Calculations on sodium on the magnesium site adjacent to titanium on the magnesium site in rock-salt magnesium oxide (charge +1) with r²SCAN yield an avg. Bader charge (3 Mg sites, 3.9 Å from defect center) of 1.67 e and a Bader charge on a single Mg atom at 4.4 Å from the defect centre of 1.68 e.
Calculations on magnesium on the aluminum site adjacent to nitrogen on the oxygen site in rhombohedral lanthanum aluminate (R-3c) (charge +2, atom: Mg with 5 O at 1.93 to 1.99 Å, part of the defect) with r²SCAN yield a ground-state q_Bader(Mg) of 1.65 e.
With r²SCAN, we obtain for amorphous La2O3 with one added Mg atom (charge +2, mean over cells' lowest sites) (remark: a learned potential made the glass) a Bader charge of Mg of 1.73 e and a total magnetic moment of 0.0 μ_B.
With r²SCAN, we obtain for an added Mg atom (bonded to 4 O at 1.95 to 2.04 Å; 2.9 Å into the monoclinic HfO2(001) from the electrode's outer plane) at Mg on Hf's site (2.9 Å into the monoclinic HfO2(001) from the electrode's outer plane) in a stack of Ti3AlC(001)/m-HfO2(001)/Ti3AlC(001) stack (remark: one small model of the interface; the stack's own moments are left out) a net atomic charge of Mg from Bader analysis of the ground state of 1.76 e and a number of screening electrons drawn onto the core-hole atom in states within roughly 1 eV of the Fermi energy of 0.03.